Simulation summary

Compound  Space group  Case  Method  Remark  Surface energy γ [J/m^2]  lab value
KCsSe  F-43m  (110) facet, 11.3 Å thick  revTPSS  doubtful: it includes the strain energy of another functional's geometry  0.15  -
TlNi2S2  I4/mmm  (101) facet, 7.1 Å thick  GGA-PBEsol  -  0.50  -
NbTiSi4  F222  (110) facet, 8.3 Å thick  r2SCAN+SOC  doubtful: it includes the strain energy of another functional's geometry  2.48  -
In  Cmce  (001) facet, 10.1 Å thick  MACE-MPA-0 (machine-learned potential)  -  0.29  In (I4/mmm): mean surface energy = 0.63 J/m² (generally measured just below melting point)